Computed values

## the reaction CH2CCC* → CHCCC* + H* on Ru(0001)
r2SCAN+rVV10//rev-vdW-DF2 results
remark: the same calculation in rev-vdW-DF2 missed its lab check
transition-state energy relative to the adsorbed reactant: 0.59 eV